Computed values

At the r2SCAN-D4//ωB97X-D3(BJ) level, the gas-phase oxidative addition RhH(PF3)3 + H2 → RhH3(PF3)3 (remark: the same calculation in ωB97M-V missed its lab check on activation energies; DFT didn't confirm the whole path) shows a transition-state enthalpy at 298 K (relative to the separated reactants, singlet path, step 2 of 2) of -40.7 kJ/mol.